Q: What does PBEsol ΔSCF on HSE06 geometries give for a Si atom (bonded to 2 O at 1.64 to 1.66 Å, 1 C at 2.00 Å and 1 Si at 2.53 Å; 1.4 Å from the defect's centre; 1.3 Å into the amorphous SiO2 from the interface at the C face (000-1) of 4H-SiC) at an O vacancy (charge 0; 1.5 Å into the amorphous SiO2 from the interface at the C face (000-1) of 4H-SiC) in a stack of nitrided SiO2 on the polar faces of 4H-SiC (remark: atoms' shifts narrowly missed their lab check; one small model of the interface; the frozen core made Si's shifts 12% too large in test molecules; includes this model's interface dipole)?
A: The ΔE_B(Si 2p) relative to the mean E_B inside the 4H-SiC without the defect is 1.45 eV, the initial-state component of the Si 2p binding-energy shift, referenced to the average peak position inside pristine 4H-SiC is 1.09 eV and the final-state shift ΔE_final(Si 2p) vs. the mean line inside defect-free 4H-SiC is 0.36 eV.

Q: What does r2SCAN molecular dynamics give for the recoil ejection of Cl from the surface of Cl/Cu(111) at a coverage of 18.2 atoms/nm² (PKA: outermost Cl with 2 Cl–Cu bonds to the surface, E_PKA = 4.337 eV, direction: outward normal, cell: 0.66 nm², temperature: 0 K, one trajectory)?
A: The out-of-plane kinetic energy of the chlorine atom at 10.64 fs is 3.69 eV, the out-of-plane kinetic energy of the chlorine atom at 23.57 fs is 2.55 eV, the out-of-plane kinetic energy of the chlorine atom at 39.36 fs is 1.62 eV, the out-of-plane kinetic energy of the chlorine atom at 58.95 fs is 1.04 eV and the out-of-plane kinetic energy of the chlorine atom at 78.18 fs is 0.80 eV.

Q: What does PBEsol on r2SCAN geometries give for a struck W lattice atom in WSe2 (2H, PKA with 6 Se neighbours, 150 atoms, T = 0 K, r2SCAN+rVV10 lattice, direction [1 -0.71 -0.29 -0.73], 24° from the closest bond vector, passing 1.0 Å from the Se atom 2.3 Å ahead, one run with E_PKA = 27.1 eV) (remark: not checked against measurements)?
A: The trajectory's peak potential energy above that of the defect-free crystal is 19.59 eV.

Task: estimate the r2SCAN on HSE06 geometries result for F on N's site next to Zn on Ga's site in wurtzite GaN (P63mc) (charge 0, spin 1/2, about C1 symmetry, nucleus: Ga with 4 N at 1.94 to 1.95 Å, 3.16 Å from the atom with the most spin) (remark: this charge is never the stable one).
Answer: C_Q(⁶⁹Ga) -3.01 MHz and N↑ − N↓ in the atom's Voronoi cell 0.010 electrons

Task: estimate the r2SCAN result for Mg-Zr co-doped wurtzite AlN with 8.33% Mg and 8.33% Zr on the cation sites (ε = -2% (biaxial), (0001) film, Al40Mg4Zr4N48 SQS supercell, collective wurtzite-to-wurtzite inversion via the layered-hexagonal geometry) (remark: the same calculation in r2SCAN+rVV10 missed its lab check; real films switch at far lower fields).
Answer: E_c (intrinsic, max. path slope, forward) 38.3 MV/cm and intrinsic switching field from the maximum slope of the energy path, backward 37.8 MV/cm

Task: estimate the ωB97M(2) with measured sublimation enthalpies result for the Ni(CH2CHCH2)2/O3 process for Ni, Ni(CH2CHCH2)2(g) + 12 O3(g) → Ni(s) + 6 CO2(g) + 5 H2(g) + 12 O2(g) (remark: the same calculation in ωB97M-V missed its lab check).
Answer: reaction enthalpy ΔH at T = 298 K -47.13 eV

Q: What does r2SCAN give for C_Si at the C core of the basal 90° Shockley partial in SiC (P6_3mc) (4H polytype, Burgers vector 1/3⟨1-100⟩, line along ⟨11-20⟩, glide plane (0001), core structure: glide set, with the single-period reconstruction, one defect per 12.3 Å of line)?
A: The distance between C and its closest neighboring atom at the core, charge 0 is 1.58 Å, the net atomic charge of C at the dislocation core from Löwdin population analysis, charge state 0 is 0.11 e, the distance of the lowest-energy site from the dislocation core centre, charge state 0 is 2.3 Å and the Voronoi excess volume, before segregation, of its most favourable core site at charge 0 is -5.9 %.

Q: What does DD-RSH-CAM give for Si on Al's site in Al2SbAs (P-4m2) (an ordered alloy) (remark: this method missed its lab check)?
A: The max. stable charge state q is 1 e and the minimum stable charge state is 0.00 e.

Task: estimate the optB86b-vdW on r2SCAN geometries result for La at the Ti position in TiSi2 (Cmcm) (remark: not checked against measurements).
Answer: La impurity formation energy, referenced to bulk La and bulk Ti 3.05 eV

Q: What does RPBE on rescaled rev-vdW-DF2 geometries give for P in place of one Si atom 0.4 Å below the Sc-terminated ScSi(010) surface (axes c < a < b) (remark: the same calculation in rev-vdW-DF2 missed its lab check on pure metals; reference state: run without spin, though it may be magnetic)?
A: The E_seg (vs. equivalent site 5.4 Å deep, negative when this site is preferred) is 0.08 eV.

Q: What does r2SCAN give for a Zn atom (bonded to 4 O; 3.74 Å from the defect) (the higher in shift of 2 such) at interstitial H (charge -1; as a hydroxyl; nearest metals Zn at 2.5 Å, Zn at 2.6 Å, Ga at 2.7 Å, In at 2.7 Å and In at 2.8 Å) in amorphous 5:1:6 indium-gallium-zinc oxide (remark: not checked against measurements; a learned potential made the glass; it may ionize in a larger cell; metals trap two of the electrons, and in HSE06 such forms are almost never as stable as charge +1; includes a lasting rearrangement of the glass; without the cell's charged background, about 0.2 eV higher per unit of positive charge; with the core hole its sign may differ)?
A: The Zn 1s binding energy shift in the initial-state approximation, relative to the Zn mean in the pristine film is -0.03 eV and the ΔE_B(Zn 1s, initial state) with respect to the same site in the defect-free cell is 0.11 eV.

Q: What does harmonic transition-state theory on RPBE//rev-vdW-DF2 give for the Langmuir–Hinshelwood step CH3OH* + O* → CH3O* + OH* on the (110) surface of Mo precovered with 10.7 O per nm² (slab area 1.12 × 10⁻¹⁴ cm² per cell) (remark: the layer rearranges into a lower form than its reference; the layer has a lower arrangement that the search missed; the layer rearranges into a higher form than its reference, and a lower one may exist)?
A: The log10 of the reverse reaction rate per site in s⁻¹ at unit coverages and 300 °C is 1.9.

Q: What does HSE06-D3(BJ)//r2SCAN+rVV10 give for the reaction Si-O-H* + ZrCl4 → Si-O-ZrCl3* + HCl (next cycle's ligand exchange; following O-H* + SiCl4 → O-SiCl3* + HCl and then O-SiCl3* + H2O → O-SiCl2(OH)* + HCl and then O-SiCl2(OH)* + H2O → O-SiCl(OH)2* + HCl and then O-SiCl(OH)2* + H2O → O-Si(OH)3* + HCl; the grafted Si is bonded to one O of the surface) on α-cristobalite SiO2(101) with 4.9 single silanols per nm² (1.63 nm² cell)?
A: The computed band gap of the thin slab before the reaction step (surface states included) is 7.65 eV, the vacuum-referenced highest occupied level of the unreacted slab is -8.89 eV, the lowest unoccupied orbital energy of the unreacted slab on the vacuum scale is -1.24 eV, the computed energy gap of the thin slab including surface states at the reaction's saddle point is 5.42 eV, the computed E_LUMO − E_HOMO of the thin slab after the step (surface states counted, any volatile product removed) is 5.74 eV and the ε_HOMO of the product slab relative to the vacuum level after removal of any volatile product is -8.60 eV.

Q: What does HSE06 give for Ag on Zr's site in monoclinic ZrO2 (P21/c) (charge 0, spin 1/2, about C1 symmetry, nucleus: O with 1 Ag at 1.98 Å and 2 Zr at 2.10 to 2.15 Å, 2.77 Å from the atom with the most spin) (remark: a lower, rearranged state exists)?
A: The spin-up minus spin-down p occupation in the atom's PAW sphere is 0.019 electrons.

Q: What does PBEsol + harmonic transition-state theory on rescaled r2SCAN geometries and vibrations give for P interstitial migration in NbSi2 (P6_222) (migration through the Si site with P kicking out its occupant, in the [001] direction of maximum diffusivity, 1 bar P2 atmosphere, extrapolated from infinite dilution without compound formation) (remark: not checked against measurements; one saddle of the network is mostly a move of host atoms, with an assumed prefactor)?
A: The common logarithm of the permeability coefficient in atoms per metre per second at 100 °C is -16.7, the common logarithm of the permeability coefficient in atoms per metre per second at 400 °C is -1.7 and the common logarithm of the permeability coefficient in atoms per metre per second at 800 °C is 5.4.

Task: estimate the RPBE-D3(0) on r2SCAN+rVV10 geometries result for one He atom on free-standing graphene with a divacancy rebuilt as three pentagons and three heptagons (remark: r2SCAN+rVV10 missed its lab check on the few such cases measured).
Answer: ΔE_ads in the physisorption well (negative when bound) -0.026 eV

Task: estimate the r2SCAN on HSE06 geometries result for the complex formed by Al at the Hf position and Y at the Zr position in ordered Hf0.5Zr0.5O2 (Pc) (polar orthorhombic phase, Hf and Zr in alternate (001) planes, charge -1, spin 1/2, about C1 symmetry, nucleus: O with 1 Al at 1.93 Å, 1 Hf at 2.37 Å and 1 Y at 2.45 Å, with the most spin) (remark: this charge is never the stable one).
Answer: eQV_zz/h at the ¹⁷O nucleus -11.9 MHz and N↑ − N↓ in the atom's Voronoi cell 0.736 electrons

Task: estimate the r2SCAN molecular dynamics result for one impact of a neutral 25 eV Ar atom on bare Ge(100), with buckled dimers (p(2×2)) (incident along the normal, aimed at a point 0.1 Å from the highest Ge atom, on a line that passes 0.10 Å from Ge at the top and 1.87 Å from Ge 1.6 Å below the top, slab at 0 K, depths below the host's highest atom, negative above it) (remark: the slab is thin for this impact; one trajectory, not a mean).
Answer: depth of the impinging particle after 1.2 fs of simulation time -3.87 Å, depth of the impinging particle after 7.1 fs of simulation time -3.22 Å, depth of the impinging particle after 13.1 fs of simulation time -2.57 Å, depth of the impinging particle after 19.2 fs of simulation time -1.93 Å, depth of the impinging particle after 26.6 fs of simulation time -1.34 Å and depth of the impinging particle after 31.3 fs of simulation time -1.27 Å

Task: estimate the r2SCAN result for an O atom (bonded to 1 In and 2 Ga; 3.01 Å from the defect) at interstitial H (charge +1; as a hydroxyl; nearest metals Ga at 2.4 Å, Ga at 2.5 Å, In at 2.6 Å, Ga at 2.9 Å and In at 3.3 Å) in a-InGaO (In:Ga = 1:2) (remark: such values missed their lab check; a learned potential made the glass; includes a lasting rearrangement of the glass).
Answer: electric quadrupole coupling constant C_Q of the O-17 nucleus 5.07 MHz and electric field gradient asymmetry parameter 0.74

Task: estimate the B2GP-PLYP-D3(BJ)//ωB97X-D3(BJ) result for the gas-phase dissociative ionization e⁻ + InCl2(NMe2) → InCl2 + NMe2⁺ (rearranged) + 2 e⁻ (remark: not checked against measurements).
Answer: thermodynamic threshold energy at 0 K 8.14 eV

Task: estimate the r2SCAN result for a Zn atom (with a share of the trapped electrons; neighbours O at 1.92, 2.02 and 2.26 Å; nearest metal Ga at 2.38 Å; 4.93 Å from the defect) at an O vacancy holding one H (charge -1; as H on metal; the missing O was bonded to 1 Ga and 2 Zn; nearest metals Zn at 1.3 Å, Zn at 2.0 Å, Ga at 2.7 Å, Ga at 3.2 Å and Ga at 3.4 Å) in a-GaZnO (Ga:Zn = 1:2) (remark: such values missed their lab check; a learned potential made the glass; metals trap two of the electrons, and in HSE06 such forms are almost never as stable as charge +1).
Answer: ⁶⁷Zn NMR quadrupolar coupling parameter C_Q 33.0 MHz and electric field gradient asymmetry parameter 0.84

Q: What does r2SCAN give for RuSi (Pm-3m) (in uniaxial strain normal to (100), lateral lattice held) (remark: run without spin, though a magnetic state lies lower at the highest stress)?
A: The true stress in tension at 1.2% strain is 6.20 GPa, the true stress in tension at 3% strain is 14.5 GPa, the true stress in tension at 6% strain is 26.1 GPa and the true stress in tension at 9% strain is 34.3 GPa.

Task: estimate the r2SCAN+rVV10//rev-vdW-DF2 result for the elementary step Mo(PF3)5* → Mo(PF3)4* + PF3* on the Mo/N termination of β-Mo2N(001) (remark: this method puts whole depositions too far uphill).
Answer: ΔE_rxn (species adsorbed separately) -1.30 eV

Task: estimate the RPBE on rescaled r2SCAN geometries result for an added chlorine atom in amorphous Ru72B28 (in one cell, at the highest saddle of the easiest endless path, with nearby atoms B 1.82, Ru 2.24, Ru 2.25, Ru 2.30, Ru 2.51, Ru 2.76, Ru 2.79, Ru 2.87 Å away, without zero-point energy) (remark: not checked against measurements; a most stable site has a host atom moved to another place, and a lower one may have been missed; for H in metallic glasses such barriers are mostly above the measured ones; a learned potential made the glass).
Answer: activation energy for diffusion 2.22 eV